DFT results

Q: What does r2SCAN on HSE06 geometries give for F on C's site next to Mg on Si's site in 4H-SiC (P63mc) (4H polytype, charge 0, spin 1/2, on the hexagonal site of C and the quasi-cubic site of Si, about C1 symmetry, nucleus: Si with 4 C at 1.87 to 1.90 Å, 3.11 Å from the atom with the most spin) (remark: this charge is never the stable one; the isotropic part lacks core polarization)?
A: The isotropic hyperfine constant a(²⁹Si) is -19.7 MHz and the anisotropic ²⁹Si hyperfine constant b (A∥ = a + 2b) is -1.10 MHz.